Calculated properties

## β-Si3N4(0001) with 6.0 NH2 and 6.0 NH per nm², reaction N-H* + N-Si(SiCl3)Cl2* → (N)2Si(SiCl3)Cl* + HCl (later ligand exchange; following N-H* + Si2Cl6 → N-Si(SiCl3)Cl2* + HCl; the grafted Si is bonded to one NH of the surface; SiCl3 = trichlorosilyl), 1.50 nm² cell
ωB97M-V//r²SCAN+rVV10 results
remark: r2SCAN+rVV10 missed its lab check on barriers; may be largely strain; other bonds change too; the path ends above the lowest product, and the step's own rise may be far lower; the saddle may be that of another motion
overall kinetic barrier for reaction and desorption (largest cumulative climb between any state and a later one): 1.78 eV

## inward H diffusion at the FM Co(0001) surface, 14.7 hydrogen adatoms per square nanometer (7 per cell), all left on the surface but the most weakly bound, which moves from its best buried site no deeper than 2.15 Å to its best site 2.15 to 4.3 Å deep
RPBE on rescaled rev-vdW-DF2 geometries results
remark: not checked against measurements
overall activation barrier E<sub>a</sub> (not ZPE-corrected): 0.56 eV

## (101) face of α-cristobalite (SiO<sub>2</sub>) bearing 4.9 single silanols (≡Si–OH) per square nanometre, reaction O-H* + NbF5 → O-NbF4* + HF (first ligand exchange), computational cell spanning 1.63 nm^2
RPBE//r²SCAN+rVV10 results
remark: r2SCAN+rVV10 missed its lab check on barriers; the path ends above the lowest product, and the step's own rise may be far lower
overall kinetic barrier (largest E<sub>later</sub> − E<sub>earlier</sub> over all pairs of states, counting desorption): 0.83 eV

## hydroxylated monoclinic HfO<sub>2</sub>(001) with 7.6 bridging OH/nm², reaction O-Hf(NMe2)3* + H2O → O-Hf(NMe2)2(OH)* + HNMe2 (co-reactant's ligand exchange; following O-H* + Hf(NMe2)4 → O-Hf(NMe2)3* + HNMe2; the grafted Hf is bonded to two O and one OH of the surface), 1.06 nm² simulation cell
HSE06-D3(BJ)//r²SCAN+rVV10 results
remark: r2SCAN+rVV10 missed its lab check on barriers; the path ends above the lowest product, and the step's own rise may be far lower
overall kinetic barrier for reaction and desorption (largest cumulative climb between any state and a later one): 1.04 eV

## ScF3(100) at its fivefold site, ligand transfer F* + SiCl(CH3)3 → Cl* + SiF(CH3)3, which hands Cl to a top Sc atom (originally bonded to 5 F), 1.62 nm² cell
HSE06-D3(BJ)//r²SCAN+rVV10 results
remark: r2SCAN+rVV10 missed its lab check on barriers; a more strongly bound state lies off this path
overall barrier height with desorption, max(E<sub>j</sub> − E<sub>i</sub>) for state j after state i: 0.93 eV

## (01-12) surface of α-AlF<sub>3</sub> at its hexacoordinate site, ligand transfer F* + Al(C2H5)3 → C2H5* + AlF(C2H5)2, which hands C2H5 to a top Al atom (originally bonded to 6 F), in-plane supercell area: 1.92 nm2
ωB97M-V//r²SCAN+rVV10 results
remark: r2SCAN+rVV10 missed its lab check on barriers; a higher saddle may lie on the way; a lower path may exist; a more strongly bound state lies off this path; the product has a lower form
overall barrier height with desorption, max(E<sub>j</sub> − E<sub>i</sub>) for state j after state i: 2.77 eV

## hydroxylated wurtzite ZnO(10-10) with 3.0 terminal OH, 3.0 bridging OH and 3.0 H<sub>2</sub>O per nm², reaction O-H* + BCl3 → O-BCl2* + HCl (first ligand exchange), 1.34 nm² simulation cell
HSE06-D3(BJ)//r²SCAN+rVV10 results
remark: r2SCAN+rVV10 missed its lab check on barriers; other bonds change too; the path ends above the lowest product, and the step's own rise may be far lower; the products lie above the transition state; the saddle covers only part of the step
overall kinetic barrier for reaction and desorption (largest cumulative climb between any state and a later one): 1.17 eV

## inward hopping of C atoms at the Ti<sub>5</sub>Si<sub>3</sub>(0001) surface with Si/Ti termination, 2.1 C atoms/nm², from the lowest-energy site within 2.15 Å below the surface to the lowest-energy site at a depth of 2.15–4.3 Å
r²SCAN+rVV10 on rescaled rev-vdW-DF2 geometries results
remark: not checked against measurements; the slab may have a lower magnetic state
overall activation barrier E<sub>a</sub> (not ZPE-corrected): 3.82 eV

## a-HfF<sub>4</sub>, ligand transfer F* + Al(CH3)3 → CH3* + AlF(CH3)2, which hands CH3 to a top Hf atom (originally bonded to 6 F), in-plane supercell area: 1.39 nm2
HSE06-D3(BJ)//r²SCAN+rVV10 results
remark: r2SCAN+rVV10 missed its lab check on barriers; a higher saddle may lie on the way; a lower path may exist; a more strongly bound state lies off this path; one site of one small amorphous model
overall barrier height with desorption, max(E<sub>j</sub> − E<sub>i</sub>) for state j after state i: 1.76 eV

## β-ZrF<sub>4</sub>(100) slab, ligand transfer F* + SiCl(CH3)3 → Cl* + SiF(CH3)3, which hands Cl to a top Zr atom (originally bonded to 6 F), in-plane supercell area: 1.54 nm2
rev-vdW-DF2//r²SCAN+rVV10 results
remark: r2SCAN+rVV10 missed its lab check on barriers; a lower path may exist; a more strongly bound state lies off this path
overall barrier height with desorption, max(E<sub>j</sub> − E<sub>i</sub>) for state j after state i: 0.94 eV

## Ge(111) whose top-layer Ge atoms each carry one H, etch step (*Ge)GeF3 + F(g) → *Ge• + GeF4(g) (F• breaking the last Ge-Ge back bond; once the site has reacted with 2 HF), in-plane supercell area: 1.25 nm2
r²SCAN+rVV10 results
remark: this method missed its lab check on barriers; its electronic state is in doubt; no saddle was found; semilocal DFT tends to lower or remove radicals' barriers
overall barrier height with desorption, max(E<sub>j</sub> − E<sub>i</sub>) for state j after state i: 0.31 eV

## fluorinated monoclinic ZrO2(001), with 7.5 bridging F per nm², etch step *ZrF2 + *O + HF(g) + H2O(g) → *ZrF2-F + *O-H + H2O(g) (HF splitting its H-F bond over ZrF2 and O, with H2O as the proton's relay), lateral cell size: 1.07 nm²
RPBE//r²SCAN+rVV10 results
remark: not checked against measurements; no saddle was found; the barrier from the intact adsorbed state is unknown
overall barrier height (greatest energy of any state above any preceding one, desorption steps included): 0.34 eV

## bare anatase TiO2(001), etch step (*Cl)2(*O)TiCl2 → the surface without it + TiCl4(g) (TiCl4 leaving; once the site has reacted with 4 HCl), 1.28 nm² cell
rev-vdW-DF2//r²SCAN+rVV10 results
remark: not checked against measurements; it's only for a move to another site; other bonds change too; the saddle may be that of another motion; the surface is metastable, as it has a lower form
overall barrier height with desorption, max(E<sub>j</sub> − E<sub>i</sub>) for state j after state i: 1.64 eV

## ZnF2(110) with one added ZnF2 unit, ligand transfer F* + Al(CH3)3 → CH3* + AlF(CH3)2, which hands CH3 to the added Zn atom (originally bonded to 5 F), 1.65 nm² cell
RPBE//r²SCAN+rVV10 results
remark: r2SCAN+rVV10 missed its lab check on barriers; a surface atom is also pulled from its site; no saddle was found; the barrier from the intact adsorbed state is unknown
overall barrier height with desorption, max(E<sub>j</sub> − E<sub>i</sub>) for state j after state i: 0.57 eV

## migration of atomic boron into the Ir(211) stepped surface, 1.4 B atoms/nm², from the lowest-energy site within 2.15 Å below the surface to the lowest-energy site at a depth of 2.15–4.3 Å
BEEF-vdW on rescaled rev-vdW-DF2 geometries results
remark: not checked against measurements
overall activation barrier E<sub>a</sub> (not ZPE-corrected): 2.35 eV

## AlN(10-10), with one NH2 on each top Al and one H on each top N, reaction N-H* + N-Ta(NH2)4* → (N)2Ta(NH2)3* + NH3 (condensation; following N-H* + TaCl5 → N-TaCl4* + HCl and then N-TaCl4* + NH3 → N-TaCl3(NH2)* + HCl and then N-TaCl3(NH2)* + NH3 → N-TaCl2(NH2)2* + HCl and then N-TaCl2(NH2)2* + NH3 → N-TaCl(NH2)3* + HCl and then N-TaCl(NH2)3* + NH3 → N-Ta(NH2)4* + HCl; the grafted Ta is bonded to one N of the surface), 0.93 nm² cell
HSE06-D3(BJ)//r²SCAN+rVV10 results
remark: not checked against measurements; a surface group had already gained or lost an atom, unlike in the equation; the path ends above the lowest product, and the step's own rise may be far lower; the starting fragment isn't quite the equation's
overall kinetic barrier for reaction and desorption (largest cumulative climb between any state and a later one): 1.17 eV

## inward migration of O at the IrSi(011) surface with Si termination, lattice parameters ordered b < a < c, most weakly bound atom from the O adlayer of 5.1 atoms nm⁻² (4 per cell), remaining adatoms untouched on the surface, moving from its lowest-energy surface site down to its lowest-energy site at 0–2.15 Å depth
RPBE on rescaled rev-vdW-DF2 geometries results
remark: not checked against measurements; the layer reconstructs the surface, and other reconstructions may be lower; metastable, as a structure with a displaced host atom lies lower; a whole plane shifted sideways, so it may depend on the slab's size; the saddle leads to a state with another adatom moved
overall activation barrier E<sub>a</sub> (not ZPE-corrected): 1.36 eV

## fluorinated α-Al<sub>2</sub>O<sub>3</sub>(0001) with 15.3 F/nm², ligand transfer F* + TiCl4 → Cl* + TiFCl3, which hands Cl to a top Al atom (originally bonded to 3 O and 3 F; already with 1 Cl in place of as many F), in-plane supercell area: 1.37 nm2
HSE06-D3(BJ)//r²SCAN+rVV10 results
remark: r2SCAN+rVV10 missed its lab check on barriers; a higher saddle may lie on the way; a surface atom is also pulled from its site; the product has a lower form
overall barrier height with desorption, max(E<sub>j</sub> − E<sub>i</sub>) for state j after state i: 2.77 eV

## near-surface diffusion of H away from the bulk in Al/Ru-terminated RuAl(110), hydrogen at 1.3 atoms per nm², moving from its lowest energy minimum at depths of 2.15 to 4.3 Å to its lowest at depths up to 2.15 Å
r²SCAN+rVV10 on rescaled rev-vdW-DF2 geometries results
remark: not checked against measurements; the slab may have a lower magnetic state
overall activation barrier E<sub>a</sub> (not ZPE-corrected): 0.21 eV

## outward diffusion of B at the Si/Ti-terminated TiSi(210) surface, axes b < c < a, 1.0 B atoms/nm², from its most stable site 2.15 to 4.3 Å deep to that up to 2.15 Å deep
rev-vdW-DF2 results
remark: not checked against measurements
overall activation barrier E<sub>a</sub> (not ZPE-corrected): 1.85 eV
change in the energy barrier on including zero-point energy: -0.01 eV
pre-exponential factor k<sub>0</sub> of the rate coefficient at 300 °C: 7e+12 s⁻¹

## hydroxylated β-Ga2O3(010), with 5.8 terminal OH and 5.8 bridging OH per nm², reaction O-In(NMe2)2* + H2O → O-In(NMe2)(OH)* + HNMe2 (co-reactant's ligand exchange; following O-H* + In(NMe2)3 → O-In(NMe2)2* + HNMe2; the grafted In is bonded to one O and two OH of the surface), 1.37 nm² cell
ωB97M-V//r²SCAN+rVV10 results
remark: r2SCAN+rVV10 missed its lab check on barriers; a barrierless path may exist; a higher saddle may lie on the way; other bonds change too; the path ends above the lowest product, and the step's own rise may be far lower; the saddle covers only a later part of the step
overall kinetic barrier for reaction and desorption (largest cumulative climb between any state and a later one): 1.26 eV

## CoCl2(10-14), ligand transfer Cl* + H(Me2amd) → Me2amd* + HCl (Me2amd = N,N'-dimethylacetamidinate), which hands Me2amd to a top Co atom (originally bonded to 5 Cl), 1.49 nm² cell
HSE06-D3(BJ)//r²SCAN+rVV10 results
remark: r2SCAN+rVV10 missed its lab check on barriers; a lower path may exist; the product has a lower form; the saddle may be that of another motion
overall barrier height with desorption, max(E<sub>j</sub> − E<sub>i</sub>) for state j after state i: 2.33 eV

## inward diffusion of B at the Al-terminated θ-CuAl2(001) surface, 1.4 B atoms/nm², from its most stable site up to 2.15 Å deep to that 2.15 to 5 Å deep
r²SCAN+rVV10 on rescaled rev-vdW-DF2 geometries results
remark: not checked against measurements
overall activation barrier E<sub>a</sub> (not ZPE-corrected): 0.38 eV

## BaF<sub>2</sub> surface with (111) orientation, ligand transfer F* + BCl3 → Cl* + BFCl2, which hands Cl to a top Ba atom (originally bonded to 7 F), in-plane supercell area: 1.48 nm2
HSE06-D3(BJ)//r²SCAN+rVV10 results
remark: r2SCAN+rVV10 missed its lab check on barriers; a lower path may exist; a more strongly bound state lies off this path; the saddle may be that of another motion
overall barrier height with desorption, max(E<sub>j</sub> − E<sub>i</sub>) for state j after state i: 0.79 eV